Simulation summary

At the PBE level, a (001)-oriented orthorhombic nickel monosilicide surface (space group Pmmn) (t_film = 14.0 Å) shows a density of electronic states g(E) within roughly 0.2 eV on either side of the Fermi level of 0.403 states/eV per atom. According to r²SCAN, the (110) surface of PbBi (space group P4/mmm) (10.0 Å film) (remark: doubtful: the k-mesh, or the interpolation on it, may be too coarse) has a density of electronic states g(E) within roughly 0.2 eV on either side of the Fermi level of 0.608 states/eV per atom. At the PBE level, TaNb2CN2 (space group Imm2) shows a density of electronic states g(E) within roughly 0.2 eV on either side of the Fermi level of 0.364 states/eV per atom. At the PBE level, the (11-20) surface of PdFe (space group R-3m) (9.5 Å film) shows a density of electronic states g(E) within roughly 0.2 eV on either side of the Fermi level of 0.902 states/eV per atom, a spin polarisation of the electronic states near the Fermi level of -64.68 % and a highest spin magnetic moment among all atomic sites of 3.001 μ_B. At the PBEsol level, the (100) surface of HfNiSi2 (space group Pmn21) (3.8 Å film) shows a density of electronic states g(E) within roughly 0.2 eV on either side of the Fermi level of 0.410 states/eV per atom. At the PW91 level, a (111) film of Co (about 14 Å thick, with Pt for the outermost Co) shows a density of electronic states g(E) within roughly 0.2 eV on either side of the Fermi level of 1.041 states/eV per atom, a spin polarisation of the electronic states near the Fermi level of -68.79 % and a highest spin magnetic moment among all atomic sites of 1.830 μ_B. According to r2SCAN+D3(BJ), cubic AgCdLi₂ (space group F4̄3m) has a density of electronic states g(E) within roughly 0.2 eV on either side of the Fermi level of 0.345 states/eV per atom and an average v_F of 9.772 10⁵ m/s. At the PBE level, a (001)-oriented MnP-type palladium monogermanide surface (t_film = 12.4 Å) shows a density of electronic states g(E) within roughly 0.2 eV on either side of the Fermi level of 0.399 states/eV per atom. At the PBEsol level, a (001)-oriented C49 titanium disilicide surface (space group Cmcm) (t_film = 5.4 Å) shows a density of electronic states g(E) within roughly 0.2 eV on either side of the Fermi level of 0.504 states/eV per atom. At the PBEsol level, a (110)-oriented cubic iron monoaluminide surface (space group Pm3̄m) (t_film = 10.3 Å) shows a density of electronic states g(E) within roughly 0.2 eV on either side of the Fermi level of 0.978 states/eV per atom, a spin polarisation of the electronic states near the Fermi level of -56.54 % and a highest spin magnetic moment among all atomic sites of 1.849 μ_B. According to PBE, a (111)-oriented cubic nickel disilicide surface (space group Fm3̄m) (t_film = 9.4 Å) has a density of electronic states g(E) within roughly 0.2 eV on either side of the Fermi level of 0.364 states/eV per atom. At the PBE level, a (100) film of IrRh5 (about 13 Å thick ({111} on the underlying cubic axes)) shows a density of electronic states g(E) within roughly 0.2 eV on either side of the Fermi level of 1.428 states/eV per atom. At the PBE+D4 level, a (0001)-oriented 4H-copper surface (t_film = 10.5 Å) shows a density of electronic states g(E) within roughly 0.2 eV on either side of the Fermi level of 0.336 states/eV per atom. According to LDA, B2 cobalt aluminide has a density of electronic states g(E) within roughly 0.2 eV on either side of the Fermi level of 0.389 states/eV per atom and an average v_F of 3.072 10⁵ m/s. According to PBEsol, a (010)-oriented monoclinic InPb surface (space group C2/m) (t_film = 3.4 Å) has a density of electronic states g(E) within roughly 0.2 eV on either side of the Fermi level of 0.603 states/eV per atom. According to LDA, a (110)-oriented Heusler Ga₂IrLi surface (t_film = 8.5 Å) has a density of electronic states g(E) within roughly 0.2 eV on either side of the Fermi level of 0.398 states/eV per atom.